{"formula": "tetragonal AlGaN2", "sg": "P-4m2, No. 115", "case": "neutral Ga monovacancy (V_Ga), relative to the pure elements, supercell of 32 atoms", "xc": "GGA-PBEsol", "remark": "doubtful: the cell, or its vacuum, may be too small for this result", "defect formation energy [eV]": 6.81}
{"formula": "TaNb3N4", "sg": "Cm", "case": "neutral Nb vacancy (site 2 of 3), 24-atom cell, from the pure elements", "xc": "r²SCAN", "defect formation energy [eV]": 3.51}
{"formula": "tetragonal Ba2TaZrO6", "sg": "P4/mmm, No. 123", "case": "neutral O monovacancy (V_O) (next to 2 Zr), relative to the pure elements, supercell of 30 atoms", "xc": "MACE-MPA-0 (machine-learned potential)", "defect formation energy [eV]": 6.56}
{"formula": "trigonal Mg2ZnO3", "sg": "P-3m1, No. 164", "case": "neutral Zn-on-Mg antisite defect (Zn_Mg), relative to the pure elements, supercell of 24 atoms", "xc": "PET-OMat-S (machine-learned potential)", "defect formation energy [eV]": 2.81}
{"formula": "orthorhombic ZrSe2 (zirconium diselenide)", "sg": "Pca2_1, No. 29", "case": "neutral Zr monovacancy (V_Zr), 24-site supercell, μ_Se at the Se-rich limit", "xc": "GGA-PBEsol", "defect formation energy [eV]": 2.03}
{"formula": "corundum-type gallium oxide", "case": "neutral Ga monovacancy (V_Ga), 40-site supercell, μ_O at the O-rich limit", "xc": "r²SCAN", "remark": "doubtful: it includes the strain energy of another functional's geometry", "defect formation energy [eV]": 4.63}
{"formula": "AlBN2", "sg": "P3m1", "case": "neutral Al vacancy, under -1% of biaxial strain in the (0001) plane, 36-atom cell, from the pure elements", "xc": "GGA-PBE", "remark": "doubtful: it includes the strain energy of another functional's geometry", "defect formation energy [eV]": 7.02}
{"formula": "orthorhombic WMo3Se8", "sg": "Pmm2, No. 25", "case": "neutral Se monovacancy (V_Se) (site 3 of 4), relative to the pure elements, supercell of 24 atoms", "xc": "PBE+D3(BJ)", "defect formation energy [eV]": 3.16}
{"formula": "trigonal SnSi5C6", "sg": "P3m1, No. 156", "case": "neutral interstitial Si (Si_i), relative to the pure elements, supercell of 48 atoms", "xc": "GGA-PBEsol", "remark": "doubtful", "defect formation energy [eV]": 6.41}
{"formula": "monoclinic SnPtS2Te2", "sg": "Cm, No. 8", "case": "neutral Pt monovacancy (V_Pt), relative to the pure elements, supercell of 24 atoms", "xc": "GGA-PBE", "remark": "doubtful: it includes the strain energy of another functional's geometry", "defect formation energy [eV]": 1.69}
{"formula": "cubic Hf3GeO8", "sg": "P-43m, No. 215", "case": "neutral O monovacancy (V_O) (4-fold site), relative to the pure elements, supercell of 24 atoms", "xc": "MACE-MPA-0 (machine-learned potential)", "defect formation energy [eV]": 4.54}
{"formula": "infinite-layer CaCuO2", "case": "neutral Ca-on-Cu antisite defect (Ca_Cu), relative to the pure elements, supercell of 32 atoms", "xc": "PET-OMAD-S (machine-learned potential)", "defect formation energy [eV]": -2.85}
{"formula": "rhombohedral CdZnSSe", "sg": "R3m, No. 160", "case": "neutral Cd monovacancy (V_Cd), relative to the pure elements, supercell of 28 atoms", "xc": "GGA-PBEsol", "defect formation energy [eV]": 3.63}
{"formula": "triclinic Bi2Sb2Se3Te3", "sg": "P-1, No. 2", "case": "neutral Bi-on-Sb antisite defect (Bi_Sb), relative to the pure elements, supercell of 30 atoms", "xc": "PBE+D3(BJ)", "defect formation energy [eV]": -0.25}
{"formula": "hexagonal SrGa2 (strontium digallide)", "sg": "P6/mmm, No. 191", "case": "neutral Ga monovacancy (V_Ga), 24-site supercell, μ_Sr at the Sr-rich limit", "xc": "GGA-PBE", "remark": "doubtful: it includes the strain energy of another functional's geometry", "defect formation energy [eV]": 0.61}
{"formula": "Ru2CoNiAl4", "sg": "R-3m", "case": "neutral Ni vacancy, 32-atom cell, from the pure elements", "xc": "AM05", "remark": "doubtful: it includes the strain energy of another functional's geometry", "defect formation energy [eV]": 2.42}
{"formula": "trigonal GST-147", "case": "neutral Te monovacancy (V_Te) (site 1 of 4), relative to the pure elements, supercell of 36 atoms", "xc": "SevenNet-0 (machine-learned potential)", "remark": "doubtful: it includes the strain energy of another functional's geometry", "defect formation energy [eV]": 0.98}
{"formula": "cubic perovskite strontium titanate", "case": "neutral Ti-on-Sr antisite defect (Ti_Sr), relative to the pure elements, supercell of 40 atoms", "xc": "RPBE", "remark": "doubtful: it includes the strain energy of another functional's geometry", "defect formation energy [eV]": 4.15}
{"formula": "orthorhombic dicalcium silicide", "case": "neutral Ca monovacancy (V_Ca) (3-fold site), 24-site supercell, μ_Ca at the Ca-rich limit", "xc": "GGA-PBE", "remark": "doubtful: it includes the strain energy of another functional's geometry", "defect formation energy [eV]": 2.64}
{"formula": "monoclinic CdZnP2S6", "sg": "C2, No. 5", "case": "neutral interstitial S (S_i), relative to the pure elements, supercell of 30 atoms", "xc": "PBE+D3(BJ)", "defect formation energy [eV]": 1.67}
{"formula": "orthorhombic Si (silicon)", "sg": "Cmcm, No. 63", "case": "neutral vacancy (V_Si) (site 2 of 2), +1% biaxial (11-20) strain, 32-atom supercell, elemental reference states", "xc": "optB88-vdW", "remark": "doubtful: it includes the strain energy of another functional's geometry", "defect formation energy [eV]": 3.35}
{"formula": "InSb (indium antimonide)", "case": "neutral In-on-Sb antisite defect (In_Sb), 32-site supercell, μ_Sb at the Sb-rich limit", "xc": "GGA-PBEsol", "defect formation energy [eV]": 1.59}
{"formula": "Co2NiAl3", "sg": "P-3m1", "case": "neutral Co vacancy, 36-atom cell, from the pure elements", "xc": "GGA-PBE", "defect formation energy [eV]": 0.84}
{"formula": "stannite Cu2HgSnSe4", "sg": "I-42m", "case": "neutral Sn-on-Se antisite, 32-atom cell, from the pure elements", "xc": "MACE-MPA-0 (machine-learned potential)", "defect formation energy [eV]": 1.11}